## rutile-phase GeO2 (space group P42/mnm) with 6.25% of the Ge atoms replaced by Ti (2.2×10²¹ cm⁻³), periodic charge-neutral doping, pristine r2SCAN lattice constants, SOC not included
HSE06 on r2SCAN geometries results
remark: not checked against measurements
mean energy of the lowest Ti d level in the conduction band (above the valence band edge): 4.12 eV
bottom of the lowest Ti d level in the conduction band (above the valence band edge): 4.11 eV
top of the lowest Ti d level in the conduction band (above the valence band edge): 4.14 eV
filling of the lowest Ti d level in the conduction band: 0.0 %
share on Ti of the lowest Ti d level in the conduction band: 84 %